compound & symmetry & system & method & remark & average work function of the top and bottom surfaces [eV] \\
\hline
ruthenium aluminide & Pm$\bar{3}$m, no. 221 & freestanding 1.04-nm-thick (100)-oriented thin film, 7 atomic layers, Al-terminated on both sides, ordered O adlayer of 5.6 atoms/nm² on the top surface & r2SCAN & this method missed its lab check on elements' work functions & 3.89 \\